First-principles data

When In4FeMnO8 (#216) is calculated with PBE (remark: not the ground state; doubtful: it includes the strain energy of another functional's geometry), the mixing energy relative to FeIn2O4 and MnIn2O4 in the Fd-3m structure is 0.984 meV/atom.